Calculated properties

| compound | space group | system | method | E_surf [J/m²] |
|---|---|---|---|---|
| zinc-blende CdSe | F-43m | (001) surface | DFT-r2SCAN | 0.47 |
| Al12Sr7RaO24Se2 (11-20) | R3m | - | DFT-r2SCAN | 1.20 |
| IrCo8 (211) | I4/mmm | - | DFT-r2SCAN | 2.61 |
| GaTi8Nb8Sb7O48 | P1 | (1-10) surface | DFT-r2SCAN | 0.84 |